Computed values

formula, case, theory, remark, initial-state O 1s binding energy relative to the average for oxygen in the defect-free film [eV], "O 1s BE shift (initial state only, same atom, defective minus pristine) [eV]"
non-crystalline InGaZnO₄, "O atom (bonded to 1 In, 1 Ga and 1 Zn; 3.67 Å from the defect) at interstitial H (charge +1; as a hydroxyl; nearest metals Ga at 2.4 Å, Ga at 2.6 Å, In at 2.7 Å, In at 2.8 Å and In at 2.8 Å)", r2SCAN, "not checked against measurements; a learned potential made the glass; without the cell's charged background, about 0.2 eV higher per unit of positive charge; with the core hole its sign may differ", -0.15, 0.07